BaAl2S4 in I422 by HISS -> minimum optical phonon frequency ω_min at the Γ point (imaginary modes negative) 49.57 cm⁻¹
α-cristobalite SiO2 in P41212, -0.5% biaxial strain in the (001) plane by GGA-PBEsol -> minimum optical phonon frequency ω_min at the Γ point (imaginary modes negative) 37.04 cm⁻¹
Rh2PdAuNi4Ge4 in I4mm, (001) in-plane biaxial strain of +1.6%, no out-of-plane cell relaxation by GGA-PBEsol -> minimum optical phonon frequency ω_min at the Γ point (imaginary modes negative) 59.37 cm⁻¹
Si in C2/m by r²SCAN -> minimum optical phonon frequency ω_min at the Γ point (imaginary modes negative) 99.46 cm⁻¹, Tr(κL)/3 at room temperature 64.26 W m-1 K-1, orientation-averaged phonon thermal conductivity at room temperature for isotopically pure material 66.92 W m-1 K-1; vs expt.: Si (Fd-3m): thermal conductivity 150 W/(m K) (bulk)